Calculated properties

scandium silver molybdenum oxide (ScAgMo2O8) in P-3m1, #164 was studied in DD-r2SCANH, where its calculated lowest direct band-gap energy E_dir equals 6.113 eV. Within r2SCAN50, InAuGeSe4 in I-4, #82 is found to have a calculated lowest direct band-gap energy E_dir of 3.685 eV. Within HSE06 hybrid DFT, AlScYLaO6 in R3, #146 (-1.5% [11-20] uniaxial strain, lateral dimensions fixed) is found to have a calculated lowest direct band-gap energy E_dir of 6.174 eV. Zr2La2O7 pyrochlore (under biaxial strain of -1.2% in the (111) plane) was studied in DFT (PBEsol), where its calculated lowest direct band-gap energy E_dir equals 3.846 eV.